First-principles data

At the DFT-r2SCAN level, Na2Zn(CO3)2 (space group R-3) shows a m_e* of 0.79 m_0.

According to DFT-r2SCAN, monoclinic GdO2 (space group No. 12) has a m_e* of 1.70 m_0.

According to r²SCAN+rVV10, rhombohedral NpY3Li3Te8 (space group No. 166) has a m_e* of 4.30 m_0.

At the DFT-r2SCAN level, monoclinic Na3HS2O8 (space group No. 14) shows a m_e* of 0.57 m_0.